V_O + H + F near the a-SiO₂/a-InGaZnO₄ interface (model 2), 3.2 angstroms inside the InGaZnO₄ (amorphous) from interface 1 by HISS (remark: one site in one model; not checked against measurements) → binding energy (positive if bound) relative to a free H atom and a free F atom (Fermi level at the CBM of amorphous InGaZnO4) 6.78 eV
wurtzite GaN in P63mc, Ca on Ga's site next to interstitial H, charge 0, Cs symmetry, local vibrational mode: the 4th highest of 4, mostly of atoms other than the defect's H, in a phonon gap by DFT (r2SCAN) → share of the mode's kinetic energy (on an N 1.02 Å from the defect's H) 0.66, share of the mode's kinetic energy (on a nearby Ca) 0.11, share of the mode's kinetic energy (on the defect's H) 0.04, share of the mode's kinetic energy (on a nearby N) 0.02
β-Ga2O3 in C2/m, C on O's site next to interstitial H, charge -1, at a 3-fold site of O, Cs symmetry, local vibrational mode: the 3rd highest of 4, a bend or wag of H across its bond to C by HSE06 at r2SCAN's lattice → harmonic wavenumber 882 cm-1
amorphous oxide of Ga and Zn in the atomic ratio 1:1, Ga atom (with a share of the trapped electrons; neighbours O at 1.87, 1.90 and 1.94 Å; nearest metal Ga at 2.38 Å; 2.24 Å from the defect) at interstitial H (charge -1; as a hydroxyl; nearest metals Ga at 2.2 Å, Ga at 2.4 Å, Zn at 2.4 Å, Zn at 2.6 Å and Zn at 2.7 Å) by HSE06 ΔSCF on r2SCAN geometries (remark: not checked against measurements; a learned potential made the glass; metals trap two of the electrons, and in HSE06 such forms are almost never as stable as charge +1; includes a lasting rearrangement of the glass; without the cell's charged background, about 0.2 eV higher per unit of positive charge) → core-level Ga 2p binding-energy shift (relative to its element's mean in the defect-free film) -0.23 eV
amorphous Ga-Zn oxide (Ga:Zn = 5:1), O atom (neighbours Ga at 1.86 Å (which has 4 O), Ga at 1.89 Å (3 O), Ga at 1.91 Å (5 O); 3.21 Å from the defect) at an O vacancy (charge +1; the missing O was bonded to 3 Ga; nearest metals Ga at 1.6 Å, Ga at 1.7 Å, Ga at 2.6 Å, Ga at 3.3 Å and Ga at 3.4 Å) by DFT (r2SCAN) (remark: not checked against measurements; a learned potential made the glass; the structure isn't a minimum in HSE06; this form is never the stable one in HSE06) → isotropic ¹⁷O hyperfine coupling -16.7 MHz, principal ¹⁷O hyperfine value (smallest in size) -7.5 MHz, principal ¹⁷O hyperfine value (middle in size) -7.7 MHz, principal ¹⁷O hyperfine value (largest in size) -34.8 MHz
a-In–Ga–Zn–O with cation ratio In:Ga:Zn = 5:1:6, O atom (bonded to 1 Ga and 3 Zn; 3.48 Å from the defect) at interstitial H (charge +1; as a hydroxyl; nearest metals Zn at 2.3 Å, Zn at 2.5 Å, In at 2.5 Å, In at 2.7 Å and In at 2.9 Å) by LAK on r2SCAN geometries (remark: such values missed their lab check; a learned potential made the glass) → quadrupole coupling C_Q of ¹⁷O -3.10 MHz
bare Cu(100) surface, ordered monolayer of the thiol C6H6S (R-SH → RS* + ½ H2, R = phenyl), 3.94 × 10¹⁴ molecules/cm², 2 per cell by BEEF-vdW on rev-vdW-DF2 geometries (remark: not checked against measurements) → work function of the uncoated surface 4.75 eV
splitting of CHCHCHCC* into C₂H₂* and CHCC* on the NbSi₂(101̄2) surface with silicon as the outermost layer by RPBE//rev-vdW-DF2 (remark: not checked against measurements; the surface itself rearranges) → reaction energy (each species adsorbed separately) 0.23 eV
pristine CoSi₂(111) terminated by a complete Si–Co–Si triple layer, C atom (bonded to 3 H and N; one of 8 alike) of intact adsorbed Ti(NMe2)4, at a coverage of 0.91/nm² by r2SCAN on r2SCAN+rVV10 geometries → Bader charge of C (ground state) 0.28 e, Bader charge of C (with the core hole, counting its charge) -0.81 e, adsorbate's gain of Bader electrons with the core hole (which overstates the charge transfer) 0.54, range of the initial-state C 1s shifts over the like atoms (highest less lowest) 0.21 eV
junction of (110)-oriented bcc V with (111)-oriented fcc Cu, stacking from bottom to top, 5:6 coincidence cell, strain ≤ 1.9%, close-packed rows rotated by 19° from one crystal to the next by DFT (r2SCAN) (remark: this method missed its lab check; an idealized interface) → work of adhesion (between the lower V and the upper Cu) 3.39 J/m²
free-standing (101) slab of tetragonal (P42/nmc) HfO₂ with 6 cation layers, indices referred to a 3.6 × 3.6 × 5.2 Å cell, clean surfaces, 1 Ca substituting for Hf and 1 O vacancy per 45 Å² surface cell, dopants in the top cation layer by one-shot HSE06 on r2SCAN+rVV10 orbitals and geometries (remark: not checked against measurements; includes the doped film's leaving its phase; the k-mesh can miss a band edge) → ionisation energy (face near the dopants) 7.38 eV, ionisation energy (far face) 5.76 eV, electron affinity (face near the dopants) 3.36 eV, electron affinity (far face) 1.74 eV, calculated band gap (counting any surface states) 4.02 eV
product complex for the gas-phase ligand-exchange reaction GeH₄ + AlCl₃ → GeH₃Cl + AlHCl₂, 2S+1 = 1 by ωB97X-D3(BJ) → Al-H distance (bond that the reaction forms) 1.57 Å, Al-H Mayer bond order (bond that the reaction forms) 0.96
w-AlN, complex formed by an aluminum vacancy and oxygen replacing nitrogen (V_Al–O_N), ground-state structure at each charge state q by DD-r2SCAN (remark: the spin is unsure; not checked against measurements) → lowest principal value of the elastic dipole (positive if it expands the crystal) (charge 0) 1.8 eV, middle principal value of the elastic dipole (positive if it expands the crystal) (charge 0) 1.9 eV, highest principal value of the elastic dipole (positive if it expands the crystal) (charge 0) 6.5 eV
a-In–Ga–Zn–O with cation ratio In:Ga:Zn = 2:3:1, O atom (bonded to 2 In and 2 Ga; 2.96 Å from the defect) at an O vacancy holding two H (charge +2; as one H on metal and a hydroxyl; the missing O was bonded to 2 In, 1 Ga and 1 Zn; nearest metals Ga at 1.8 Å, In at 2.2 Å, Zn at 2.5 Å, In at 2.5 Å and In at 3.6 Å) by LAK on r2SCAN geometries (remark: such values missed their lab check; a learned potential made the glass) → quadrupole coupling C_Q of ¹⁷O 3.81 MHz
Al3Nb in I4/mmm, Al vacancy, site of multiplicity 4 and symmetry -4m2, D022 structure by DFT (r2SCAN) → relaxation volume (108-site supercell) -2.0 Å³
a single Rh adatom on Si(100)-(2×1), with one NH2 and one H on each dimer, and every NH2 on the same side of the row, including any reaction with the surface by DFT (PBEsol) (remark: the same calculation in r2SCAN+rVV10 missed its lab check; may include a change of the surface itself; an atom lies within the surface; it reacts with the surface, and a lower structure may well be missing) → binding energy against the free atom (positive if bound) 6.01 eV
CCHCHCCHC* → CHCCHCHC* + C* on N-precovered Rh(111) (4.0 N/nm²), surface cell area 1.01 nm² by harmonic transition-state theory on RPBE//rev-vdW-DF2 (remark: the layer rearranges into a higher form than its reference, and a lower one may exist) → log10 of the forward rate constant in s⁻¹ (200 °C) 0.4, log10 of the forward rate constant in s⁻¹ (300 °C) 2.7, log10 of the forward rate constant in s⁻¹ (400 °C) 4.4, log10 of the backward rate constant in s⁻¹ (300 °C, per site at unit coverages) 2.0
amorphous SiO₂ with 4.1 OH/nm², reaction O-H* + SiH4 → O-SiH3* + H2 (first ligand exchange), 1.45 nm² surface cell by r2SCAN+rVV10 (remark: one patch of a glass that a learned potential made) → zero-point correction to the activation barrier (from the adsorbed state) -0.13 eV, zero-point correction to the transition-state energy (relative to the separated reactants) -0.08 eV, zero-point correction to the adsorption energy before reaction 0.04 eV, zero-point correction to the reaction energy (from the separated reactants to the separated products) -0.16 eV
clean Mo(110) surface, bis(tert-butylimido)bis(dimethylamido)molybdenum adsorbed on a full inhibitor layer of butanal (bound by butanal → C4H7O* + ½ H2; 5.9 per nm²), less one molecule per cell,, 1.54 nm² slab cell, gas phase at 10 Pa by transition-state theory on rev-vdW-DF2//r2SCAN+rVV10 (remark: not checked against measurements; with estimated vibrations) → log10 of the equilibrium fractional coverage by the intact molecule, ignoring reactions (250 °C) -10.6
the (010) surface of monoclinic (P21/c) HfO2, with water at a chemical potential of -1.5 eV from a free molecule's energy at 0 K, lowest termination found by r2SCAN+rVV10 (remark: this method missed its lab check) → surface energy 1.65 J/m²
(CH₃)₂NNH₂* dissociation to CH₃N(CH₂)NH₂* and H* on the Mo/N termination of β-Mo₂N(001) by harmonic transition-state theory on r2SCAN+rVV10//rev-vdW-DF2 (remark: the same calculation in rev-vdW-DF2 missed its lab check on barriers) → log10 of the forward rate constant in s⁻¹ (200 °C) 6.7, log10 of the forward rate constant in s⁻¹ (300 °C) 7.7, log10 of the forward rate constant in s⁻¹ (400 °C) 8.4, log10 of the backward rate constant in s⁻¹ (300 °C, per site at unit coverages) 2.2, log10 of the reaction probability per collision from the gas (300 °C) 0.0
gas-phase ion-pair formation e⁻ + ScH(NHMe)2 → ScH(NHMe)⁻ + NHMe⁺ (rearranged) + e⁻ by r2SCAN-D4//ωB97X-D3(BJ) (remark: not checked against measurements) → thermochemical threshold energy at 0 K 9.44 eV
amorphous Al2O3 with 7.2 OH per nm², surface O atom (bonded to H and Al, and to B of the adsorbate; 0.5 Å below the adsorbate-free surface's top heavy atom) beside reacted B2H6 (rearranged), coverage 0.90 per nm² by PBEsol ΔSCF on r2SCAN+rVV10 geometries (remark: its lab check passed, but had no case like this; one small patch, and a learned potential made the glass; the surface is metastable, as it has a lower form; other products may be lower) → core-level O 1s binding energy (from the vacuum level of the adsorbate-free surface, calibrated to one measured line) 538.75 eV, core-level O 1s binding-energy shift (relative to the substrate's own line) 2.71 eV
the gas-phase dissociative ionization e⁻ + SnBrI → SnI⁺ + Br + 2 e⁻ by B2GP-PLYP-D3(BJ)//ωB97X-D3(BJ) (remark: not checked against measurements) → thermochemical threshold energy at 0 K 10.24 eV
HCl on bare, buckled-dimer Si₀.₅Ge₀.₅(100) with p(2×2) periodicity, molecularly adsorbed at 0.82 per nm² by r2SCAN+rVV10 (remark: one random arrangement of the alloy; at best metastable, as a reacted form is lower in r2SCAN+rVV10) → net Bader charge on the adsorbate -0.01 e, vacuum level shift on adsorption -0.11 eV
WC in P6̄m2, hexagonal, self-supporting film (orientation (112̄0), thickness 0.44 nm), 3 ML, T = 300 K, I ∥ [0001] by PBEsol + non-self-consistent spin-orbit coupling on rescaled r2SCAN geometries (remark: not checked against measurements; functionals differ widely on its moments) → ballistic conductance per width 6.61 G₀/nm, ballistic conductance per cross-sectional area 1.18 ×10¹⁵ S/m², ratio to the bulk's ballistic conductance per area 4.92, ratio to the bulk's conductivity (at the same constant relaxation time) 3.97
a free-standing (001) film of 6 cation layers cut from tetragonal (P42/nmc) Hf0.5Zr0.5O2, indexed on a 3.6 × 3.6 × 5.2 Å cell, Hf and Zr in alternate planes, at +1.5% biaxial strain, bare, held to its symmetry by one-shot HSE06 on r2SCAN+rVV10 orbitals and geometries (remark: this method missed its lab check; keeps its phase only while its symmetry is held; the k-mesh can miss a band edge) → ionisation energy (from the bulk band edge, mean of both faces) 8.74 eV
gaseous pyridine, C atom (bonded to H, N and C; one of 2 alike), in the isolated-molecule limit by r2SCAN on r2SCAN+rVV10 geometries → Bader charge of C (ground state) 0.57 e, Bader charge of C (with the core hole, counting its charge) -0.69 e
gaseous RhBr2, name: rhodium dibromide by CCSD(T)//ωB97X-D3(BJ) (remark: not checked against measurements; a ground state's spin is unsure) → adiabatic ionization energy 9.49 eV
SiC in P6₃mc, hexagonal, slip by 1/3[1̄100] on the (0001) plane, 4H structure, glide set rather than shuffle set by LDA on r2SCAN geometries (remark: not checked against measurements) → unstable stacking fault energy (relaxed only along the normal) 3097 mJ/m², fault energy after the whole slip (relaxed only along the normal) 20.5 mJ/m²
amorphous oxide of In and Ga in the atomic ratio 2:1, Ga atom (with a share of the trapped electrons; neighbours O at 1.90, 1.91 and 1.99 Å; nearest metal In at 2.60 Å; 4.14 Å from the defect) at interstitial H (charge -1; as a hydroxyl; nearest metals In at 2.4 Å, In at 2.5 Å, In at 2.6 Å, Ga at 2.8 Å and In at 3.1 Å) by DFT (r2SCAN) (remark: such values missed their lab check; a learned potential made the glass; the structure isn't a minimum in HSE06; it may ionize in a larger cell; metals trap two of the electrons, and in HSE06 such forms are almost never as stable as charge +1) → quadrupole coupling C_Q of ⁷¹Ga 21.3 MHz, field-gradient asymmetry η 0.66
amorphous SiO₂ (OH/Si = 1/6, modeled as Si₃₆O₇₅H₆), reaction Si-O + HCl → Si-Cl + H-O of one molecule with one Si-O bond, min. found across such bonds by r2SCAN+rVV10 (remark: barely checked against measurements; the glass is a bond-switching model; probably about 0.2 eV too low, to judge by coupled cluster on molecules; a higher saddle may lie on the way) → transition-state energy (relative to the free gas and the empty glass) 0.63 eV